First-principles data

Formula & System & Functional & Remark & Result \\
\hline
H2 adsorbed on Ru(0001) precovered with 1.3 dmpd per nm² & 1.59 nm² cell, dmpd: 2,4-dimethylpentadienyl & rev-vdW-DF2 & this method missed its lab check on clean surfaces & adsorption energy (negative values indicate binding) -0.54 eV \\
amorphous WO$_{3}$ with an OH density of 4.1 nm⁻², as a model of native W oxide & tricarbonyl(trimethylenemethane)ruthenium adsorbed on a full inhibitor layer of trimethoxy(propyl)silane (bound by Si(nPr)(OMe)3 + H* → SiC5H13O2* + CH4O; 2.0 per nm²), less one molecule per cell,, supercell area 1.46 nm², p$_{gas}$ = 10 Pa & transition-state theory on rev-vdW-DF2//r²SCAN+rVV10 & not checked against measurements; one patch of a glass that a learned potential made; with estimated vibrations & log10(θ) at adsorption-desorption equilibrium for the intact molecule, 250 °C, reactions ignored -7.3 \\
gas-phase reaction Lu(OEt)3 → Lu(OH)(OEt)2 + C2H4 & - & PBE0-D3(BJ) & not checked against measurements & enthalpy of reaction at 298 K 71.3 kJ/mol; reaction entropy at a temperature of 298 K and a pressure of 1 bar 158 J/(mol K) \\
gas-phase dissociative ionization e⁻ + Al(OiPr) → Al + OiPr⁺ (rearranged) + 2 e⁻ & - & r²SCAN-D4//ωB97X-D3(BJ) & not checked against measurements & 0 K thermochemical threshold energy 10.56 eV \\
amorphous In-Ga-Zn-O (In:Ga:Zn = 1:4:1) & Ga atom (bonded to 4 O and 1 H; to 4 O without the defect; 1.66 Å from the defect) at interstitial H (charge -1; as H on metal; nearest metals Ga at 1.6 Å, Ga at 1.7 Å, Ga at 2.9 Å, Ga at 3.1 Å and Ga at 3.2 Å) & LAK on r²SCAN geometries & such values missed their lab check; a learned potential made the glass; usually not the lowest form at this charge & gallium-71 quadrupolar coupling C_Q 16.3 MHz \\
HCl adsorbate on a bare α-Al$_{2}$O$_{3}$(0001) slab & coverage 0.73 per nm², reacted: split into Cl (on Al) and H (on O), 1 Cl-H bond opened & r²SCAN+rVV10 & - & nonlocal dispersion contribution to the adsorption energy -0.11 eV \\
gaseous MoOCl(OiPr) & name: chloro(isopropoxo)oxomolybdenum & ωB97M-V without VV10//ωB97X-D3(BJ) & - & net dipole moment 4.07 D \\
pristine TiN(100) & tricarbonyl(2,3-dimethylbutadiene)ruthenium adsorbed on a full inhibitor layer of butylphosphonic acid (bound by BuPO3H2 → PC4H10O3* + ½ H2; 5.6 per nm²), less one molecule per cell,, simulation cell cross-section 1.78 nm² & transition-state theory on optB88-vdW//r²SCAN+rVV10 & not checked against measurements; its electronic state is in doubt; with estimated vibrations & log10 k$_{des}$ (k$_{des}$ in s⁻¹) for desorption of the intact molecule at 150 °C 10.9; log10 k$_{des}$ (k$_{des}$ in s⁻¹) for desorption of the intact molecule at 250 °C 12.3 \\